Calculated properties

1. C2 Cr3 Mo3 N10 W6 [Cm]: GGA-PBEsol N(E) within ~0.4 eV of E<sub>F</sub> 0.462 states/eV per atom, enthalpy of mixing ΔH<sub>mix</sub> from the P-62m end members W<sub>2</sub>MoCrN<sub>4</sub> and W<sub>2</sub>MoCrC<sub>4</sub> -24.96 meV/atom